tetragonal Mg2Zr2Zn (I4/mmm), (001) slab, d_slab = 10.3 Å; r²SCAN+D3(BJ); density of electronic states g(E) within roughly 0.2 eV on either side of the Fermi level 0.671 states/eV per atom